Relaxed structures from a DFT study of SiH3SiH2SiH2 adsorbed on Ni-terminated δ-Ni2Si(100) (axes b < a < c) precovered with 13.4 Si per nm²

They can include metastable forms and reference structures, such as a clean host or a free molecule. Learned potentials proposed many of the starting structures, and made any amorphous part.

A slab (H7Ni48Si41), relaxed in rev-vdW-DF2 with the first 32 atoms held:
96
Lattice="10.2355 0 0 -0.551 10.2207 0 0 0 27.5" pbc="T T F"
Ni 0.311 1.679 6
Ni 7.85 4.234 6
Ni 5.154 6.789 6
Ni 2.457 9.344 6
Ni 4.737 0.949 6.646
Ni 2.041 3.504 6.646
Ni 9.58 6.059 6.646
Ni 6.883 8.614 6.646
Si 9.008 0.055 6.872
Si 6.311 2.61 6.872
Si 3.615 5.165 6.872
Si 0.918 7.72 6.872
Si 2.542 1.332 7.232
Si -0.155 3.887 7.232
Si 7.384 6.443 7.232
Si 4.687 8.998 7.232
Ni 8.507 2.226 7.459
Ni 5.81 4.782 7.459
Ni 3.114 7.337 7.459
Ni 0.417 9.892 7.459
Ni 6.777 0.401 8.104
Ni 4.081 2.956 8.104
Ni 1.384 5.511 8.104
Ni 8.923 8.067 8.104
Ni 0.762 2.154 8.508
Ni 8.3 4.709 8.508
Ni 5.604 7.264 8.508
Ni 2.907 9.819 8.508
Ni 9.268 0.329 9.154
Ni 6.571 2.884 9.154
Ni 3.874 5.439 9.154
Ni 1.178 7.994 9.154
Si 5.003 1.222 9.293
Si 2.304 3.786 9.304
Si 9.844 6.335 9.289
Si 7.145 8.893 9.315
Si 8.75 2.511 9.734
Si 6.066 5.072 9.687
Si 3.384 7.607 9.698
Si 0.696 10.148 9.713
Ni 2.813 1.614 9.884
Ni 0.109 4.163 9.908
Ni 7.64 6.718 9.92
Ni 4.941 9.258 9.932
Ni 7.205 0.891 10.59
Ni 1.858 6.053 10.646
Ni 9.427 8.537 10.639
Ni 4.59 3.487 10.68
Ni 0.289 1.614 11.002
Ni 7.691 4.178 11.136
Ni 5.035 6.657 11.205
Ni 2.382 9.185 11.152
Ni 9.552 6.02 11.544
Ni 4.666 0.931 11.554
Ni 2.002 3.422 11.559
Ni 6.849 8.535 11.591
Si 8.374 10.186 11.898
Si 3.515 5.079 11.986
Si 2.458 1.219 12.093
Si 6.222 2.525 12.052
Si 10.01 3.821 12.144
Si 7.336 6.348 12.148
Si 0.84 7.637 12.112
Si 4.619 8.958 12.176
Ni 8.527 2.15 12.421
Ni 0.312 9.912 12.577
Ni 3.085 7.345 12.842
Ni 5.81 4.713 12.871
Ni 6.678 0.349 13.036
Ni 1.308 5.37 13.038
Ni 3.858 2.782 13.194
Ni 8.859 7.901 13.214
Si 5.17 6.779 13.728
Si 7.791 3.993 13.818
Si 2.237 9.241 13.863
Si 0.015 1.365 14.041
Si 9.424 5.813 14.031
Si 4.542 0.753 14.056
Si 1.694 3.211 14.051
Si 6.813 8.548 14.089
Si 7.964 1.767 14.693
Si 2.865 6.009 14.686
Si 4.53 4.314 14.753
Si -0.075 9.182 14.796
Si 6.434 0.119 15.474
Si 0.919 5.031 15.526
H 7.982 6.672 16.279
Si 5.171 4.052 16.996
H 6.457 3.307 17.182
H 4.402 7.124 17.159
H 4.071 3.263 17.641
Si 7.552 6.923 17.691
Si 5.33 6.216 17.913
H 7.746 8.37 18.002
H 8.416 6.099 18.59
H 4.914 6.224 19.352

A slab (H7Ni48Si41), relaxed in rev-vdW-DF2 with the first 32 atoms held:
96
Lattice="10.2355 0 0 -0.551 10.2207 0 0 0 27.5" pbc="T T F"
Ni 0.311 1.679 6
Ni 7.85 4.234 6
Ni 5.154 6.789 6
Ni 2.457 9.344 6
Ni 4.737 0.949 6.646
Ni 2.041 3.504 6.646
Ni 9.58 6.059 6.646
Ni 6.883 8.614 6.646
Si 9.008 0.055 6.872
Si 6.311 2.61 6.872
Si 3.615 5.165 6.872
Si 0.918 7.72 6.872
Si 2.542 1.332 7.232
Si -0.155 3.887 7.232
Si 7.384 6.443 7.232
Si 4.687 8.998 7.232
Ni 8.507 2.226 7.459
Ni 5.81 4.782 7.459
Ni 3.114 7.337 7.459
Ni 0.417 9.892 7.459
Ni 6.777 0.401 8.104
Ni 4.081 2.956 8.104
Ni 1.384 5.511 8.104
Ni 8.923 8.067 8.104
Ni 0.762 2.154 8.508
Ni 8.3 4.709 8.508
Ni 5.604 7.264 8.508
Ni 2.907 9.819 8.508
Ni 9.268 0.329 9.154
Ni 6.571 2.884 9.154
Ni 3.874 5.439 9.154
Ni 1.178 7.994 9.154
Si 5.002 1.225 9.291
Si 2.303 3.782 9.316
Si 9.846 6.333 9.292
Si 7.146 8.897 9.303
Si 8.775 2.497 9.697
Si 6.09 5.037 9.711
Si 3.358 7.62 9.735
Si 0.673 10.182 9.687
Ni 2.798 1.608 9.918
Ni 0.098 4.147 9.932
Ni 7.655 6.726 9.884
Ni 4.951 9.274 9.908
Ni 7.249 0.945 10.648
Ni 4.588 3.426 10.64
Ni 1.812 6 10.588
Ni 9.431 8.597 10.682
Ni 5.135 6.721 11.006
Ni 2.298 9.288 11.133
Ni 0.191 1.549 11.199
Ni 7.771 4.073 11.158
Ni 4.706 0.91 11.547
Ni 2.006 3.421 11.592
Ni 9.508 6.039 11.553
Ni 6.845 8.536 11.559
Si 3.532 5.072 11.896
Si 0.828 7.632 12.05
Si 8.356 10.191 11.986
Si 2.49 1.235 12.144
Si 6.229 2.526 12.12
Si 7.301 6.329 12.094
Si 4.617 8.933 12.142
Si 10.01 3.845 12.174
Ni 3.134 7.26 12.411
Ni 5.705 4.8 12.588
Ni 8.477 2.23 12.843
Ni 0.411 9.822 12.864
Ni 6.697 0.264 13.044
Ni 1.289 5.454 13.032
Ni 4.011 2.786 13.222
Ni 8.701 7.892 13.194
Si 0.326 1.667 13.723
Si 2.393 9.1 13.811
Si 7.635 4.13 13.864
Si 4.573 0.7 14.034
Si 4.856 6.486 14.022
Si 6.536 8.326 14.046
Si 1.965 3.429 14.096
Si 9.391 5.864 14.051
Si 8.261 0.898 14.696
Si 2.572 6.874 14.684
Si 5.315 4.068 14.801
Si 9.372 9.417 14.757
Si 1.044 5.228 15.471
Si 5.757 10.14 15.524
H 7.111 6.439 16.142
H 1.087 8.205 17.039
Si -0.074 9.145 16.954
H 0.929 0.276 17.426
Si 7.475 6.341 17.592
H 8.446 5.217 17.753
Si 8.41 8.37 18.322
H 6.232 6.036 18.363
H 7.339 9.416 18.358
H 8.928 8.195 19.716

A slab (H7Ni48Si41), relaxed in rev-vdW-DF2 with the first 32 atoms held:
96
Lattice="10.2355 0 0 -0.551 10.2207 0 0 0 27.5" pbc="T T F"
Ni 0.311 1.679 6
Ni 7.85 4.234 6
Ni 5.154 6.789 6
Ni 2.457 9.344 6
Ni 4.737 0.949 6.646
Ni 2.041 3.504 6.646
Ni 9.58 6.059 6.646
Ni 6.883 8.614 6.646
Si 9.008 0.055 6.872
Si 6.311 2.61 6.872
Si 3.615 5.165 6.872
Si 0.918 7.72 6.872
Si 2.542 1.332 7.232
Si -0.155 3.887 7.232
Si 7.384 6.443 7.232
Si 4.687 8.998 7.232
Ni 8.507 2.226 7.459
Ni 5.81 4.782 7.459
Ni 3.114 7.337 7.459
Ni 0.417 9.892 7.459
Ni 6.777 0.401 8.104
Ni 4.081 2.956 8.104
Ni 1.384 5.511 8.104
Ni 8.923 8.067 8.104
Ni 0.762 2.154 8.508
Ni 8.3 4.709 8.508
Ni 5.604 7.264 8.508
Ni 2.907 9.819 8.508
Ni 9.268 0.329 9.154
Ni 6.571 2.884 9.154
Ni 3.874 5.439 9.154
Ni 1.178 7.994 9.154
Si 5.001 1.226 9.315
Si 2.302 3.782 9.29
Si 9.847 6.338 9.306
Si 7.142 8.895 9.293
Si 8.778 2.485 9.733
Si 6.051 5.073 9.713
Si 3.369 7.621 9.698
Si 0.692 10.164 9.686
Ni 2.802 1.603 9.919
Ni 0.106 4.165 9.908
Ni 7.651 6.729 9.885
Ni 4.934 9.266 9.931
Ni 7.246 0.857 10.592
Ni 4.524 3.483 10.64
Ni 1.898 6.013 10.645
Ni 9.425 8.604 10.682
Ni 7.787 4.204 11.006
Ni 0.262 1.516 11.134
Ni 5 6.705 11.151
Ni 2.333 9.222 11.199
Ni 2.002 3.472 11.545
Ni 4.657 0.914 11.591
Ni 9.5 6.017 11.562
Ni 6.869 8.543 11.553
Si 6.228 2.521 11.902
Si 0.838 7.618 11.985
Si 2.447 1.279 12.148
Si 10.018 3.814 12.143
Si 3.536 5.081 12.111
Si 7.273 6.351 12.092
Si 8.376 10.181 12.056
Si 4.652 8.931 12.173
Ni 8.432 2.242 12.432
Ni 5.833 4.676 12.578
Ni 3.124 7.31 12.83
Ni 0.348 9.883 12.87
Ni 6.728 0.302 13.036
Ni 1.249 5.429 13.038
Ni 3.913 2.883 13.223
Ni 8.754 7.835 13.193
Si 2.446 9.36 13.723
Si 0.072 1.6 13.823
Si 5.06 6.565 13.858
Si 1.797 3.333 14.03
Si 4.668 0.874 14.092
Si 7.549 3.924 14.05
Si 9.304 5.701 14.053
Si 6.691 8.411 14.056
Si 8.071 1.661 14.701
Si 1.824 7.021 14.689
Si 5.127 4.258 14.799
Si 0.023 8.568 14.75
Si 6.502 0.044 15.474
Si 0.934 5.029 15.515
H 2.316 1.455 16.116
Si -0.307 9.386 16.925
H 8.518 9.857 17.109
Si 1.742 0.922 17.398
H 9.594 2.979 17.721
H -0.078 8.245 17.871
H 2.885 0.41 18.217
Si 0.546 2.588 18.539
H 1.369 3.8 18.828
H 0.063 2.01 19.831

A slab (H7Ni48Si41), relaxed in rev-vdW-DF2 with the first 32 atoms held:
96
Lattice="10.2355 0 0 -0.551 10.2207 0 0 0 27.5" pbc="T T F"
Ni 0.311 1.679 6
Ni 7.85 4.234 6
Ni 5.154 6.789 6
Ni 2.457 9.344 6
Ni 4.737 0.949 6.646
Ni 2.041 3.504 6.646
Ni 9.58 6.059 6.646
Ni 6.883 8.614 6.646
Si 9.008 0.055 6.872
Si 6.311 2.61 6.872
Si 3.615 5.165 6.872
Si 0.918 7.72 6.872
Si 2.542 1.332 7.232
Si -0.155 3.887 7.232
Si 7.384 6.443 7.232
Si 4.687 8.998 7.232
Ni 8.507 2.226 7.459
Ni 5.81 4.782 7.459
Ni 3.114 7.337 7.459
Ni 0.417 9.892 7.459
Ni 6.777 0.401 8.104
Ni 4.081 2.956 8.104
Ni 1.384 5.511 8.104
Ni 8.923 8.067 8.104
Ni 0.762 2.154 8.508
Ni 8.3 4.709 8.508
Ni 5.604 7.264 8.508
Ni 2.907 9.819 8.508
Ni 9.268 0.329 9.154
Ni 6.571 2.884 9.154
Ni 3.874 5.439 9.154
Ni 1.178 7.994 9.154
Si 5.005 1.226 9.304
Si 2.3 3.784 9.294
Si 9.844 6.336 9.315
Si 7.144 8.893 9.289
Si 8.762 2.51 9.698
Si 6.086 5.053 9.687
Si 3.385 7.595 9.734
Si 0.657 10.184 9.712
Ni 2.809 1.618 9.884
Ni 0.091 4.154 9.932
Ni 7.646 6.713 9.919
Ni 4.948 9.275 9.909
Ni 7.292 0.903 10.645
Ni 1.85 5.965 10.59
Ni 9.366 8.595 10.639
Ni 4.583 3.493 10.68
Ni 2.394 9.319 11.002
Ni 5.107 6.629 11.135
Ni 0.158 1.596 11.152
Ni 7.727 4.109 11.204
Ni 6.846 8.585 11.545
Ni 4.658 0.907 11.559
Ni 2.029 3.432 11.554
Ni 9.503 6.021 11.591
Si 0.834 7.634 11.898
Si 6.232 2.507 11.986
Si 2.434 1.243 12.094
Si 3.536 5.072 12.05
Si 7.294 6.391 12.147
Si 4.626 8.925 12.144
Si 8.38 10.193 12.112
Si -0.189 3.818 12.176
Ni 3.037 7.353 12.419
Ni 0.443 9.79 12.577
Ni 8.518 2.198 12.841
Ni 5.742 4.779 12.867
Ni 6.641 0.318 13.039
Ni 1.338 5.41 13.036
Ni 3.921 2.726 13.196
Ni 8.762 7.995 13.215
Si 7.839 4.251 13.726
Si 4.917 6.718 13.816
Si 0.22 1.454 13.864
Si 6.646 8.446 14.032
Si 2.161 9.031 14.041
Si 4.464 0.587 14.051
Si 1.857 3.298 14.056
Si 9.518 5.986 14.09
Si 7.196 1.907 14.685
Si 2.685 6.77 14.692
Si 5.417 3.484 14.752
Si -0.264 9.363 14.796
Si 1.122 5.153 15.474
Si 5.773 10.132 15.526
H 7.635 7.107 16.335
Si 5.151 4.136 16.992
H 8.261 3.517 17.088
H 4.364 5.398 17.173
H 4.408 3.018 17.659
Si 7.923 6.637 17.727
Si 7.32 4.377 17.882
H 9.364 6.881 18.031
H 7.072 7.428 18.668
H 7.37 3.916 19.306

A slab (H7Ni48Si41), relaxed in rev-vdW-DF2 with the first 32 atoms held:
96
Lattice="10.2355 0 0 -0.551 10.2207 0 0 0 27.5" pbc="T T F"
Ni 0.311 1.679 6
Ni 7.85 4.234 6
Ni 5.154 6.789 6
Ni 2.457 9.344 6
Ni 4.737 0.949 6.646
Ni 2.041 3.504 6.646
Ni 9.58 6.059 6.646
Ni 6.883 8.614 6.646
Si 9.008 0.055 6.872
Si 6.311 2.61 6.872
Si 3.615 5.165 6.872
Si 0.918 7.72 6.872
Si 2.542 1.332 7.232
Si -0.155 3.887 7.232
Si 7.384 6.443 7.232
Si 4.687 8.998 7.232
Ni 8.507 2.226 7.459
Ni 5.81 4.782 7.459
Ni 3.114 7.337 7.459
Ni 0.417 9.892 7.459
Ni 6.777 0.401 8.104
Ni 4.081 2.956 8.104
Ni 1.384 5.511 8.104
Ni 8.923 8.067 8.104
Ni 0.762 2.154 8.508
Ni 8.3 4.709 8.508
Ni 5.604 7.264 8.508
Ni 2.907 9.819 8.508
Ni 9.268 0.329 9.154
Ni 6.571 2.884 9.154
Ni 3.874 5.439 9.154
Ni 1.178 7.994 9.154
Si 5.001 1.226 9.315
Si 2.302 3.783 9.29
Si 9.847 6.338 9.305
Si 7.142 8.895 9.293
Si 8.778 2.485 9.733
Si 6.051 5.073 9.713
Si 3.369 7.621 9.698
Si 0.692 10.164 9.686
Ni 2.802 1.603 9.919
Ni 0.106 4.165 9.908
Ni 7.652 6.729 9.884
Ni 4.934 9.266 9.931
Ni 7.246 0.857 10.592
Ni 4.524 3.483 10.64
Ni 1.898 6.013 10.645
Ni 9.425 8.604 10.681
Ni 7.787 4.205 11.006
Ni 0.262 1.516 11.134
Ni 5 6.705 11.151
Ni 2.333 9.222 11.198
Ni 2.002 3.473 11.545
Ni 4.657 0.914 11.591
Ni 9.5 6.017 11.562
Ni 6.869 8.543 11.553
Si 6.228 2.522 11.902
Si 0.838 7.618 11.985
Si 2.447 1.279 12.148
Si 10.018 3.814 12.143
Si 3.536 5.081 12.11
Si 7.273 6.351 12.092
Si 8.376 10.181 12.056
Si 4.652 8.931 12.173
Ni 8.432 2.242 12.432
Ni 5.834 4.676 12.578
Ni 3.124 7.31 12.83
Ni 0.348 9.883 12.87
Ni 6.729 0.303 13.036
Ni 1.249 5.43 13.038
Ni 3.913 2.884 13.223
Ni 8.754 7.835 13.193
Si 2.446 9.361 13.723
Si 0.072 1.6 13.823
Si 5.06 6.565 13.858
Si 1.797 3.333 14.03
Si 4.668 0.875 14.092
Si 7.549 3.925 14.05
Si 9.304 5.701 14.053
Si 6.691 8.411 14.056
Si 8.071 1.661 14.701
Si 1.825 7.022 14.689
Si 0.023 8.569 14.75
Si 5.127 4.258 14.799
Si 6.502 0.045 15.474
Si 0.934 5.03 15.515
H 2.308 1.461 16.124
Si -0.311 9.384 16.925
H 8.51 9.841 17.109
Si 1.721 0.934 17.401
H 9.557 2.98 17.679
H -0.072 8.244 17.87
H 2.856 0.435 18.241
Si 0.497 2.596 18.518
H 1.308 3.812 18.822
H -0.006 2.014 19.8

A slab (Ni48Si38), relaxed in rev-vdW-DF2 with the first 32 atoms held:
86
Lattice="10.2355 0 0 -0.551 10.2207 0 0 0 27.5" pbc="T T F"
Ni 0.311 1.679 6
Ni 7.85 4.234 6
Ni 5.154 6.789 6
Ni 2.457 9.344 6
Ni 4.737 0.949 6.646
Ni 2.041 3.504 6.646
Ni 9.58 6.059 6.646
Ni 6.883 8.614 6.646
Si 9.008 0.055 6.872
Si 6.311 2.61 6.872
Si 3.615 5.165 6.872
Si 0.918 7.72 6.872
Si 2.542 1.332 7.232
Si -0.155 3.887 7.232
Si 7.384 6.443 7.232
Si 4.687 8.998 7.232
Ni 8.507 2.226 7.459
Ni 5.81 4.782 7.459
Ni 3.114 7.337 7.459
Ni 0.417 9.892 7.459
Ni 6.777 0.401 8.104
Ni 4.081 2.956 8.104
Ni 1.384 5.511 8.104
Ni 8.923 8.067 8.104
Ni 0.762 2.154 8.508
Ni 8.3 4.709 8.508
Ni 5.604 7.264 8.508
Ni 2.907 9.819 8.508
Ni 9.268 0.329 9.154
Ni 6.571 2.884 9.154
Ni 3.874 5.439 9.154
Ni 1.178 7.994 9.154
Si 5.007 1.228 9.312
Si 2.3 3.784 9.292
Si 9.844 6.335 9.316
Si 7.145 8.897 9.294
Si 8.762 2.506 9.7
Si 6.086 5.049 9.697
Si 3.384 7.598 9.729
Si 0.66 10.18 9.713
Ni 2.807 1.617 9.886
Ni 0.09 4.153 9.93
Ni 7.645 6.717 9.911
Ni 4.953 9.275 9.911
Ni 1.851 5.97 10.591
Ni 9.368 8.589 10.638
Ni 7.274 0.936 10.67
Ni 4.592 3.475 10.674
Ni 2.399 9.316 11.003
Ni 0.181 1.596 11.133
Ni 5.11 6.655 11.115
Ni 7.733 4.091 11.191
Ni 2.027 3.436 11.548
Ni 6.852 8.592 11.549
Ni 4.668 0.903 11.56
Ni 9.502 6.022 11.592
Si 0.838 7.63 11.908
Si 3.541 5.072 12.037
Si 2.448 1.249 12.099
Si 6.206 2.527 12.093
Si 7.296 6.399 12.134
Si 8.389 10.195 12.104
Si -0.191 3.815 12.175
Si 4.628 8.931 12.151
Ni 3.048 7.347 12.427
Ni 0.45 9.789 12.565
Ni 8.534 2.181 12.819
Ni 5.746 4.803 12.811
Ni 6.653 0.309 13.048
Ni 1.338 5.409 13.033
Ni 3.943 2.739 13.189
Ni 8.757 7.989 13.231
Si 7.823 4.237 13.704
Si 0.223 1.454 13.858
Si 4.92 6.694 13.853
Si 2.168 9.033 14.04
Si 4.46 0.6 14.063
Si 1.869 3.293 14.052
Si 9.505 5.968 14.091
Si 6.643 8.454 14.054
Si 7.117 2 14.651
Si 2.678 6.764 14.695
Si -0.25 9.371 14.786
Si 5.315 3.689 14.877
Si 1.116 5.144 15.465
Si 5.776 10.194 15.529
